DFT results

| Crystal | Space group | Case | Theory | Remark | Highest-frequency Γ mode without LO–TO splitting [cm⁻¹] |
|---|---|---|---|---|---|
| monoclinic P5 Y1 | #11 | - | DFT (r2SCAN) | without LO-TO splitting | 506 |
| 1T-TaTe2 | #164 | - | HSE06+D3(BJ) | without LO-TO splitting | 236 |
| LaRh2Si2C | I4/mmm | on the lattice of LaRh2Si2N | MACE-MPA-0 (machine-learned potential) | without LO-TO splitting | 1066 |
| Zr2N2O | I4/mmm | - | DFT (PBEsol) | without LO-TO splitting | 757 |
| monoclinic Al1 As2 Ga1 In2 Sb2 | #6 | -1.5% biaxial strain in the (001) plane | PET-OMAD-S (machine-learned potential) | without LO-TO splitting | 330 |
| trigonal Ba3 Ca1 Fe2 O9 | #164 | - | DFT (r2SCAN) | without LO-TO splitting | 744 |
| tetragonal Fe1 Ni1 Zr4 | #123 | - | PET-OMat-S (machine-learned potential) | without LO-TO splitting | 216 |
| PdTeO3 | P21/m | +1% biaxial strain in the (001) plane | rVV10 | without LO-TO splitting | 623 |